Computed values

amorphous HfO2 slab terminated by 6.7 F per nm², bis(ethylcyclopentadienyl)ruthenium adsorbed on a full inhibitor layer of aniline (bound by aniline → aniline*; 3.3 per nm²), 1.19 nm² supercell | transition-state theory on optB88-vdW//r2SCAN+rVV10 (remark: not checked against measurements; one patch of a glass that a learned potential made; the slab has a lower form; with estimated vibrations) | Arrhenius activation energy of molecular desorption (250 °C): 0.97 eV | log10 of the rate constant of molecular desorption in s⁻¹ (150 °C): 6.7 | log10 of the rate constant of molecular desorption in s⁻¹ (250 °C): 8.9 | log10 of the rate constant of molecular desorption in s⁻¹ (350 °C): 10.4
low-cristobalite SiO2(101) carrying 4.9 surface-bound Cl per nm², RuO4 adsorbed, 1.63 nm² supercell | transition-state theory on ωB97M-V//r2SCAN+rVV10 (remark: not checked against measurements) | Arrhenius activation energy of molecular desorption (250 °C): 0.28 eV | log10 of the rate constant of molecular desorption in s⁻¹ (150 °C): 11.7 | log10 of the rate constant of molecular desorption in s⁻¹ (250 °C): 12.4 | log10 of the rate constant of molecular desorption in s⁻¹ (350 °C): 12.8 | log10 of the rate constant of molecular desorption in s⁻¹ (450 °C): 13.1